Simulation summary

- alpha-quartz SiO2, F-S pair (F_O–S_O), net spin 1 μB at charge 0 and 0 μB at charge -1, in a metastable form at charge 0: HISS (remark: it has rearranged away from the named sites; one charge is never the lowest (negative U)) mass-weighted lattice relaxation ΔQ between the 0 and -1 charge states 9.46 amu^½ Å, largest single-atom relaxation between charge states 0 and -1 0.75 Å
- wurtzite AlN (P63mc), Na on Al's site, net spin 1 μB at charge -1 and 0 μB at charge -2: HISS mass-weighted lattice relaxation ΔQ between the -1 and -2 charge states 1.21 amu^½ Å, largest single-atom relaxation between charge states -1 and -2 0.13 Å
- ferroelectric orthorhombic HfO2, N atom occupying an O lattice site, on the O site with 3 Hf neighbours at a mean 2.10 Å, net spin 1 μB at charge +2 and 0 μB at charge +1, in a metastable form at charge +2: HISS mass-weighted lattice relaxation ΔQ between the +2 and +1 charge states 3.29 amu^½ Å, largest single-atom relaxation between charge states +2 and +1 0.25 Å
- cubic diamond (C), substitutional Zn, net spin 2 μB at charge 0 and 1 μB at charge -1: DD-r2SCAN (remark: the spin is unsure) mass-weighted lattice relaxation ΔQ between the 0 and -1 charge states 0.57 amu^½ Å, largest single-atom relaxation between charge states 0 and -1 0.05 Å
- Ga1 N1, interstitial Ta atom, net spin 1 μB at charge +2 and 0 μB at charge +1, in a metastable form at charge +1: DD-r2SCAN (remark: the same atoms are lower as another defect; a lower electronic state was found) mass-weighted lattice relaxation ΔQ between the +2 and +1 charge states 6.09 amu^½ Å, largest single-atom relaxation between charge states +2 and +1 0.56 Å
- interstitial H near the interface of SiO2 on relaxed Si0.25Ge0.75(001), 8.6 Å into the Si0.25Ge0.75 from interface 1, bonded to 1 Ge + 1 Si at charge +1, bonded to 1 Si at charge -1: hybrid DFT (HSE06) (remark: one site in one model; this method missed its lab check; includes rebonding) 1D configuration coordinate offset ΔQ, charge states +1/-1 7.0 amu^½ Å
- β-Ga2O3 (C2/m), F on O's site next to a vacancy of Ga, on the Ga site with 4 O neighbours at a mean 1.84 Å and the O site with 3 Ga neighbours at a mean 1.91 Å, net spin 1 μB at charge -1 and 0 μB at charge -2, in a metastable form at charge -2: HISS mass-weighted lattice relaxation ΔQ between the -1 and -2 charge states 2.56 amu^½ Å, largest single-atom relaxation between charge states -1 and -2 0.20 Å
- Ga1 In1 O4 Zn1 (P2/m), Sn-Zn pair (Sn_In–Zn_Ga), with its cations ordered, on the In site with 6 O neighbours at a mean 2.19 Å, net spin 1 μB at charge +1 and 0 μB at charge 0: HISS mass-weighted lattice relaxation ΔQ between the +1 and 0 charge states 3.00 amu^½ Å, largest single-atom relaxation between charge states +1 and 0 0.17 Å